First-principles data

Crystal & Space group & System & Functional & Formation energy [eV/atom] \\
\hline
BaCaTc2O6 & No. 31 & - & r2SCAN meta-GGA & -2.37 \\
K5Na2O2F3 & No. 139 & - & r2SCAN meta-GGA & -2.06 \\
Ni2FeO2(BO3) ludwigite & - & - & r2SCAN+U & -1.80 \\
Cs2PdAs2 & No. 63 & without spin polarization & r2SCAN+rVV10 & -0.66 \\
NaBe2(BO3)F2 & R32 & - & HSE06 hybrid DFT & -2.88 \\
TlPbI3 & Cmcm & - & r2SCAN meta-GGA & -0.77 \\
BaBiBS4 & No. 12 & - & DFT (PBE) & -0.95 \\
Mn2RhPd & I4/mmm & - & r2SCAN+rVV10 & -0.46 \\
Fe2SiO4F2 & No. 5 & - & DFT (PBE) & -1.93 \\
NaVCl3 & No. 149 & - & r2SCAN+U & -1.77 \\
CaLaSi4 & No. 119 & - & r2SCAN meta-GGA & -0.57 \\
BaZnSi2Te6 & No. 1 & - & HSEsol & -0.59 \\
RbCuSe2 & Cmcm & - & r2SCAN meta-GGA & -0.65 \\
(Se8)(SI2)2 & No. 1 & - & r2SCAN+rVV10 & 0.10 \\
CsK & No. 225 & - & DFT (PBE) & 0.10 \\
La6NiAl2 & No. 71 & without spin polarization & r2SCAN meta-GGA & -0.23 \\